Cd2 O1 Sc2(01-11) slab (P-3m1)
functional: r2SCAN+rVV10
work function: 3.5 eV

Ga2 Y1 Zn1(131) slab (Cmcm)
functional: DFT (r2SCAN)
work function: 4.1 eV

LiCo2Ga3 (P-3m1), (01-12) surface
functional: DFT (r2SCAN)
work function: 4.2 eV

Si3 Tc5(211) slab (I4/mcm)
functional: DFT (r2SCAN)
work function: 4.7 eV

dititanium carbide (Ti2C) (P42/mnm), (110) facet
functional: DFT (r2SCAN)
work function: 3.5 eV

FeGa (P4/mmm), (101) surface
functional: DFT (r2SCAN)
work function: 4.6 eV

N12 Sc7 Ti4(013) slab (P-1)
functional: DFT-PBEsol
work function: 3.2 eV

As1 Sc3 Se2(010) slab (Immm)
functional: DFT (r2SCAN)
work function: 3.1 eV

Ge1 In4 Te5(110) slab (I4/m)
functional: r2SCAN+rVV10
work function: 4.3 eV

Hf1 S1 Te1(20-1) slab (P2/m)
functional: r2SCAN+rVV10
work function: 4.9 eV

O6 Sb2 Tl1(0001) slab (P-31m)
functional: r2SCAN+rVV10
work function: 5.1 eV

Ni4 O5(130) slab (I4/m)
functional: DFT (r2SCAN)
work function: 4.9 eV